| Compound | System | Theory | Remark | Energy change on dissociation at 0 K [eV] |
|---|---|---|---|---|
| O⁺ production from gas-phase ClO⁺ by loss of atomic chlorine | - | ωB97M-V//ωB97X-D3(BJ) | not checked against measurements; unsure, as CCSD(T) disagrees | 5.75 |
| the gas-phase dissociation AsH(iPr)⁺ (rearranged) → As(iPr) + H⁺ | - | ωB97M-V//ωB97X-D3(BJ) | not checked against measurements | 8.66 |
| gas-phase dissociation HfCp(OMe)⁺ → HfCp + OCH3⁺ (rearranged) | - | ωB97M-V//ωB97X-D3(BJ) | not checked against measurements | 6.46 |
| gas-phase dissociation SiMe2(OSiMe3)⁺ → SiMe2 + OSiMe3⁺ (rearranged) | - | ωB97M-V//ωB97X-D3(BJ) | not checked against measurements | 4.75 |
| the gas-phase dissociation ScOF⁻ → ScO + F⁻ | - | ωB97M-V//ωB97X-D3(BJ) | not checked against measurements | 3.87 |
| gas-phase dissociation Rh(dmae)⁺ → Rh⁺ + dmae | dmae: 2-dimethylaminoethoxo | ωB97M-V//ωB97X-D3(BJ) | not checked against measurements; an atom's spin-orbit lowering may be too small | 4.22 |
| gas-phase dissociation Mo(iPrCp)2⁺ → Mo(iPrCp) + iPrCp⁺ (rearranged) | - | ωB97M-V//ωB97X-D3(BJ) | not checked against measurements | 7.02 |
| gas-phase dissociation IrCp(CO)(N2)⁻ (in loosely held pieces) → IrCp(CO)⁻ + N2 | - | ωB97M-V//ωB97X-D3(BJ) | not checked against measurements | 0.06 |
| loss of neutral AsH₃ from AlCl₃(AsH₃)⁻ to form AlCl₃⁻ in the gas phase | - | ωB97M-V//ωB97X-D3(BJ) | not checked against measurements | 0.21 |
| breakup of the free V(SiH₃)₃⁻ ion into separated V(SiH₃)₂ and SiH₃⁻ fragments | - | ωB97M-V//ωB97X-D3(BJ) | not checked against measurements | 2.83 |
| gas-phase dissociation AlMe2(OMe)⁻ → AlMe2 + OCH3⁻ | - | ωB97M-V//ωB97X-D3(BJ) | not checked against measurements; the ion is at best metastable | 3.37 |
| formation of the H⁺ fragment ion from gaseous CH₂F₂⁺ by neutral loss of CHF₂ | - | ωB97M-V//ωB97X-D3(BJ) | not checked against measurements | 5.35 |
| the gas-phase dissociation GeF4(PMe3)⁺ (in loosely held pieces) → GeF3(PMe3) + F⁺ | - | ωB97M-V//ωB97X-D3(BJ) | not checked against measurements | 14.12 |
| gas-phase dissociation AlPhCl2⁻ → AlCl2⁻ + Ph | - | ωB97M-V//ωB97X-D3(BJ) | not checked against measurements | 2.53 |
| formation of the Cl⁺ fragment ion from gaseous GaHFCl⁺ by neutral loss of GaHF | - | ωB97M-V//ωB97X-D3(BJ) | not checked against measurements | 5.87 |
| formation of the Br⁺ fragment ion from gaseous TiOBr⁺ by neutral loss of TiO | - | ωB97M-V//ωB97X-D3(BJ) | not checked against measurements; unsure, as CCSD(T) disagrees | 7.56 |